First-principles data

HSE06 hybrid DFT predicts that a Si vacancy near the interface of SiO2 on Si0.75Ge0.25(001) strained to Si (5.0 Å into the Si0.75Ge0.25 from interface 1, at a site bonded to 1 Ge + 3 Si) (remark: one site in one model; a nearby site is lower; a lower state of another sort isn't counted; not converged with the cell's size; this method missed its lab check) has a vertical trap level above E_V of Si₀.₇₅Ge₀.₂₅, charge state 0 → -1 of 0.41 eV, a Franck-Condon relaxation energy in charge state -1 after the vertical transition from 0 of 0.17 eV, a vertical trap level above E_V of Si₀.₇₅Ge₀.₂₅, charge state -1 → 0 of 0.13 eV, a Franck-Condon relaxation energy in charge state 0 after the vertical transition from -1 of 0.12 eV and an offset ΔQ of the potential energy minima in the configuration coordinate diagram, 0/-1 of 2.0 amu^½ Å.